Simulation summary

trigonal ordered Hf₀.₅Zr₀.₅S₂ (P-3m1, No. 164) by rev-vdW-DF2 => calculated E_g 0.75 eV
gamma-TaNO by PBE => formation energy from the elements -1.92 eV/atom
chalcopyrite ZnGeAs₂, silver replacing zinc (AgZn), doped with 25% silver and biaxially strained by +3% in the (001) plane by PBEsol => length of lattice vector a 5.829 Å, unit cell dimension c 10.92 Å, mean dopant–neighbour distance over the 4 closest atoms 2.509 Å, ΔV/V (per-atom volumes) 0.444 %
CaC2 (Cmcm), (001) surface, 4.8 Å film by SevenNet-l3i5 (machine-learned potential) => surface energy γ 0.66 J/m^2